Compound; Space group; Case; Method; Remark; Result
wurtzite aluminum nitride; P63mc, hexagonal; Ca–H defect pair (Ca_Al–H_i), charge +1, spin 1/2, about C1 symmetry, nucleus: N with 4 Al at 1.86 to 1.90 Å, 2.8 Å from the atom with the most spin; r²SCAN on HSE06 geometries; in a test radical the isotropic part was over 25% off the all-electron value; "¹⁴N isotropic hyperfine coupling constant 5.11 MHz; ¹⁴N anisotropic hyperfine constant b (A∥ = a + 2b) 3.67 MHz"
hexagonal gallium(III) nitride; -; Mn–F defect pair (Mn_Ga–F_i), charge 0, spin 3/2, about Cs symmetry, nucleus: N with 3 Ga at 1.93 to 2.05 Å and 1 Mn at 1.97 Å, 1.97 Å from the atom with the most spin, mean of 2 alike; PBEsol on HSE06 geometries; -; "¹⁴N isotropic hyperfine coupling constant -0.10 MHz; ¹⁴N anisotropic hyperfine constant b (A∥ = a + 2b) -1.46 MHz; ¹⁴N nuclear quadrupole coupling constant 1.43 MHz; atomic spin population (Voronoi partitioning) -0.023 electrons"